Calculated properties

O₈Si₃W (C2, No. 5) (+2% uniaxial strain along [001]) was studied in HSE06@PBE, where its theoretical energy band gap equals 2.65 eV.
Co₉Mo (P-6m2, No. 187) (+1.6% biaxial strain in the (0001) plane) was studied in revPBE, where its net magnetization equals 1.36 μB per atom.